Simulation summary

r2SCAN meta-GGA predicts that the (0001) surface of RhCu2 (space group P-3m1) (6.3 Å film) has a mean distance to the nearest neighbour of 2.610 Å, a distance between the film's outermost nuclei of 4.255 Å and a shortest distance between two atoms of 2.610 Å.